Ba4P2S in I41/amd, neutral barium monovacancy, supercell of 28 atoms
functional: DFT-PBEsol
total magnetic moment per cell: 2 μB

Ca2SnO4 in Pbam, substitutional cadmium impurity at the tin site, on 1 of 4 sublattice sites
functional: DFT-r2SCAN
ΔE_sub: 5.2 eV

Ag2MnGeS4 in I-4, substitutional arsenic impurity at the sulfur site, on 1 of 16 sublattice sites
functional: DFT-PBEsol
theoretical electronic gap between occupied and empty levels: 0.000 eV

FeMo3B4 in Pm
functional: DFT-HSE06
theoretical Eg: 0.0 eV

Fe13Si3 in Pm-3m, neutral C interstitial, 32-atom cell, Fe-rich
functional: SOGGA
remark: doubtful: it includes the strain energy of another functional's geometry
formation enthalpy: 0.9 eV

Mg3Lu2ScN3O3 in C2/m
functional: HISS
bulk elastic modulus: 184 GPa

Fe2P2O7 in P21/c
functional: DFT-PBEsol
highest spin moment of any atom: 3.468 μB

ordered Ba0.5Sr0.5Ge(010) slab in Pmc21, 18.8 Å thin film
functional: r²SCAN+D3(BJ)-ATM
DOS within ~0.2 eV of EF: 0.537 states/eV per atom

CaCu2As2(11-20) slab in P-3m1, 4.0 Å thin film
functional: r²SCAN+SOC
DOS within ~0.2 eV of EF: 0.583 states/eV per atom

LaN2 in I4/mmm
functional: PBEsol+D3(BJ)
DOS within ~0.4 eV of EF: 0.588 states/eV per atom

Ta3MoN4 in P2/m, B substituting for N (next to 1 Mo and 5 Ta), 1 in 16
functional: MS-PBEl
remark: doubtful: it includes the strain energy of another functional's geometry
ΔE_sub: 1.5 eV

Cr3Pd in Pm-3n
functional: DFT-r2SCAN
V/N: 12 A^3/atom

Mo5CuAl2 in P-4m2, neutral aluminum monovacancy, 32-atom cell, μi = μi(pure element)
functional: DFT-PBEsol
formation enthalpy: 3.3 eV

Hf4NbS10 in C2/m, ultrathin sheet, 2 layers thick
functional: rVV10
E_vac − EF: 5.6 eV

Ba2Al in C2/m, (010) surface, 4.5 Å film
functional: vdW-DF2
DOS within ~0.2 eV of EF: 1.877 states/eV per atom

MgLuAlO4 in R3m, neutral O vacancy (next to 1 Al), 28-atom cell
functional: DFT-r2SCAN
theoretical largest gap near EF: 2.174 eV
theoretical electronic gap between occupied and empty levels: 2.174 eV

Mn2Al3Cd9 in C2
functional: PET-OMat-S (machine-learned potential)
VRH shear modulus G: 21.84 GPa
E_VRH: 59.20 GPa
highest phonon frequency at q = 0 for the cell used in the calculation: 324.7 cm⁻¹
enthalpy of mixing ΔH_mix from the Cmcm end members MnAl6 and MnCd6: 107.9 meV atom⁻¹
VRH Poisson's ratio: 0.355
longitudinal wave velocity of the polycrystalline aggregate: 3.661 km s⁻¹

L12 MnPd3 in Pm-3m, (111) surface, 11.1 Å film
functional: DFT-PBEsol
remark: doubtful
DOS within ~0.2 eV of EF: 0.988 states/eV per atom

Na3VO3S in R3c, Si substituting for V, 1 in 4
functional: TPSS
theoretical largest gap near EF: 3.022 eV
theoretical electronic gap between occupied and empty levels: 0.000 eV

Bi3SeS3(010) slab in P21/m, 3.8 Å thin film
functional: rev-vdW-DF2
E_vac − EF: 4.7 eV

Cu12GaGe3 in Fmm2
functional: DFT-PBEsol
V/N: 12 A^3/atom

Ti4BiN2S(11-20) slab in P-6m2, 4.8 Å thin film
functional: DFT-HSE06
E_vac − EF: 3.7 eV

PtAu8Ag6 in R-3
functional: PET-OMAD-S (machine-learned potential)
minimum optical phonon frequency ω_min at the Γ point (imaginary modes negative): 20.78 cm⁻¹

SrYZn2Ga2 in C2/m, substitutional tantalum impurity at the strontium site, on 1 of 4 sublattice sites
functional: DFT-r2SCAN
length of lattice vector a: 7.783 Å
unit-cell edge length b: 4.362 Å
unit-cell edge length c: 7.282 Å
⟨d⟩ from the doped site to its 14 NNs: 3.147 Å
volumetric strain based on volume per atom: -7.913 %